compound	space group	system	functional	result
trigonal NbWSe3Te	P3m1	antimony-on-tellurium substitution (site 2 of 2), 1 in 6	DFT-r2SCAN	D(E) averaged from about 0.4 eV below to about 0.4 eV above E_F 0.535 states/eV per atom
hexagonal Sc4InC2S	P-6m2	neutral sulfur antisite on the indium site, 32-atom cell	DFT-PBEsol	D(E) averaged from about 0.4 eV below to about 0.4 eV above E_F 0.312 states/eV per atom
TiMoC2	R-3m	Pb substituting for Mo, 1 in 7	WC	D(E) averaged from about 0.4 eV below to about 0.4 eV above E_F 0.340 states/eV per atom
rhombohedral CuP2BiSe6	R-3	nanosheet, 2 layers	vdW-DF3-opt2	ionization potential 5.6 eV